Calculated properties

Task: estimate the r²SCAN+rVV10 result for Mo substituting for Cr ($\mathrm{Mo_{Cr}}$) (3-fold site) in Cr$_{23}$C$_6$ in Fm$\bar{3}$m, #225 (sublattice concentration 1/23).
Answer: energy of substitution 0.59 eV

Task: estimate the DFT-LDA result for a nanosheet of ZrTeS$_4$ in C2/m, #12 (thickness of 3 layers) (remark: doubtful).
Answer: average electron effective mass 0.18 mₑ

Q: What does TASK give for Na$_2$CdSiSe$_3$S in Cm, #8?
A: The hole effective mass (harmonic mean over directions) is 0.921 mₑ.

Q: What does r²SCAN+D3(BJ) give for a nanosheet of Pd$_2$Se$_3$ in Cmcm, #63 (thickness of 2 layers)?
A: The cleavage energy is 0.40 J m-2.